* GeSY [I4/mmm], Bi substitutional on Ge (Bi_Ge), 1 in every 10 substituted: r2SCAN meta-GGA density of states within about 0.4 eV of the Fermi energy 0.313 states/eV per atom
* Ag4Al3 [I4mm], Ni substitutional on Al (Ni_Al) (site 3 of 3), 1 in every 15 substituted: HSEsol (remark: doubtful) density of states within about 0.4 eV of the Fermi energy 0.251 states/eV per atom
* Al5CoNb [P4/mmm], Ir substitutional on Co (Ir_Co), 1 in every 4 substituted: LDA (VWN) density of states within about 0.4 eV of the Fermi energy 0.500 states/eV per atom
* ScMn4Al8 [I4/mmm]: TM density of states within about 0.4 eV of the Fermi energy 0.621 states/eV per atom
* N2SiSnTi4 [P-6m2], C substitutional on N (C_N), 1 in every 8 substituted: r2SCAN+SOC density of states within about 0.4 eV of the Fermi energy 0.532 states/eV per atom
* Al2MoNbTi [P-1]: WC density of states within about 0.4 eV of the Fermi energy 0.741 states/eV per atom
* Ba2O6ScSn [Fm-3m], Hf substitutional on Sn (Hf_Sn), 1 in every 4 substituted: r2SCAN meta-GGA density of states within about 0.4 eV of the Fermi energy 0.723 states/eV per atom
* BaCu3O4 [Cmmm], Bi substitutional on Cu (Bi_Cu) (site 2 of 2), 1 in every 12 substituted: DFT (PBEsol) (remark: doubtful: the moment doesn't fit the electron count, so bands are partly filled on this k-mesh) density of states within about 0.4 eV of the Fermi energy 0.306 states/eV per atom, degree of spin polarisation around EF -3.38 %, net μ_spin per cell 0.714 μ_B, maximum local spin moment 0.347 μ_B